First-principles data

formula, space group, case, method, result
Hg2Mg (101), No. 139, 10.5 Å slab, SevenNet-0 (machine-learned potential), surface energy 0.3 J/m²
Mg3ZnSe4, R-3m, "(11-20) surface, 3.8 Å film", PBE+D3(BJ), electron affinity 3.2 eV
AlInNSb, No. 156, -, PBEsol, formation energy 0.0 eV per atom
IrBr3, No. 12, "2D sheet, 1-layer", HSE06@PBE, theoretical band gap 3.1 eV